First-principles data

crystal & symmetry & case & lab value & functional & remark & ε$_s$ \\
\hline
O4 Sc1 Ta1 & P$\bar{1}$ & +0.5% uniaxial strain along [100] & - & DFT-PBEsol & - & 20.0 \\
GeSiC2 & P-6m2 & -1% uniaxial strain along [0001] & - & PBEsol+D3(BJ)-ATM & - & 23.8 \\
α-AlF$_3$ & R$\bar{3}$c & +2.25% shear strain between [1-100] and [11-20] & unstrained AlF3 (R-3c): static permittivity = 6 & DFT-PBEsol & - & 4.8 \\
wurtzite AlSb & - & -1.5% biaxial strain in the (0001) plane & unstrained AlSb (zincblende, F-43m): static permittivity = 11 & DFT-PBEsol & doubtful & 12.8 \\